{"formula": "AuCu3ScSn", "sg": "R3m", "xc": "PET-MAD-S 1.6 (machine-learned potential)", "remark": "doubtful: the cell and its end members may not have kept one structure", "alloy formation enthalpy from the F-43m parent compounds ScCu4Sn and ScAu4Sn [meV per atom]": -33.93}